HSE12s predicts that AuCu6Sn5 [Pm] has a DOS within ~0.4 eV of E_F of 0.303 states/eV per atom. DFT (r2SCAN) predicts that the (101̄1) facet of InZn₂Ba₄ [R3̄m] (t_film = 14.6 Å) has a mean NN distance of 3.448 angstrom, a film thickness t from the outermost nuclear positions of 13.83 angstrom and a shortest interatomic distance of 3.283 angstrom. SCAN+rVV10 gives the (100) facet of FeSbSe [P2₁/c] (t_film = 11.3 Å) an electron affinity of 4.7 eV. PET-OMat-S (machine-learned potential) predicts that InAlGa₈Fe₂ [I4/m] has a formation energy of -0.1 eV/atom. WC predicts that aluminum-site mercury (site 3 of 8) in Al₈MoTaTi₂ [Pmm2] (substitution level 1/16) (remark: doubtful: it includes the strain energy of another functional's geometry) has a substitution energy of 0.6 eV. DFT (PBEsol) gives lead-site gallium in Pb₂HgSr₄ [R3̄m] (substitution level 1/8) a calculated HOMO-LUMO gap of 0.000 eV. DFT (PBEsol) gives the (010) surface of Sr3NiAg [C2/m] (8.2 Å film) (remark: doubtful: the cells may differ in a second way, such as a distortion that only some of them made, so their differences needn't come from the stated change) a DOS within ~0.2 eV of E_F of 0.764 states/eV per atom. optB88-vdW predicts that oxygen-site selenium (site 3 of 3) in Te₂O₃F₂ [P1̄] (substitution level 1/12) has a calculated largest gap near E_F of 2.753 eV and a calculated HOMO-LUMO gap of 2.753 eV. SevenNet-l3i5 (machine-learned potential) predicts that BiCu₃Se₄ [Pmn2₁] has a bulk modulus K of 58 GPa. hybrid DFT (HSE06) predicts that silicon-site arsenic (5-fold site) in Mg₅Si₃ [Fmmm] (substitution level 1/12) has a DOS within ~0.4 eV of E_F of 0.229 states/eV per atom. hybrid DFT (HSE06) gives a (112̄0) thin film of HgCd₂MgTe₄ (approx. thickness 9 Å, S instead of the outermost Te) an electron affinity of 4.2 eV. DFT (r2SCAN) gives Mg substituting for Cu in FrCu3S2 [P-3m1] (1 in 18) a cell length a of 5.363 angstrom, a lattice constant c of 6.949 angstrom, an avg. dopant–NN distance (2 neighbors) of 2.422 angstrom and a relative variation of the volume per atom of 1.024 %.